DFT results

compound	symmetry	case	method	remark	result
low quartz (SiO2)	-	complex of interstitial Na and a Ga atom occupying a Si lattice site, defect charge +1, electron spin 1/2, point symmetry ~C1	PBEsol on HSE06 geometries	HSE06, which gave the structure, may spread the hole too far	net unpaired spin on all gallium atoms combined -0.01 electrons; net unpaired spin on all sodium atoms combined 0.00 electrons; net unpaired spin on all oxygen atoms combined 1.02 electrons; net unpaired spin on all silicon atoms combined -0.01 electrons
alpha-GaN	-	complex of a Zn atom occupying a Ga lattice site and a Zn atom occupying a Ga lattice site, q = -1, S = 1/2, approximate Cs symmetry	HSE06	-	net unpaired spin on all gallium atoms combined -0.01 electrons; net unpaired spin on all nitrogen atoms combined 0.94 electrons; net unpaired spin on all zinc atoms combined 0.07 electrons
beta-Ga2O3	C2/m	Rh on Ga's site, charge +2, spin 1, on the Ga site with 6 O at a mean 2.00 Å, about Cs symmetry	PBEsol on HSE06 geometries	-	net unpaired spin on all gallium atoms combined 0.02 electrons; net unpaired spin on all oxygen atoms combined 1.08 electrons; net unpaired spin on all rhodium atoms combined 0.90 electrons
periclase (MgO)	-	complex of a Na atom occupying a Mg lattice site and a Ga atom occupying a Mg lattice site, -1 charge state, S = 1/2, near-C2v symmetry	r2SCAN on HSE06 geometries	this charge is never the stable one	net unpaired spin on all gallium atoms combined 0.38 electrons; net unpaired spin on all magnesium atoms combined 0.10 electrons; net unpaired spin on all sodium atoms combined 0.00 electrons; net unpaired spin on all oxygen atoms combined 0.51 electrons
3C-GaP	-	complex of a P vacancy and a Mg atom occupying a Ga lattice site, q = -3, S = 1/2, approximate Cs symmetry	HSE06	-	net unpaired spin on all gallium atoms combined 0.56 electrons; net unpaired spin on all magnesium atoms combined 0.07 electrons; net unpaired spin on all phosphorus atoms combined 0.38 electrons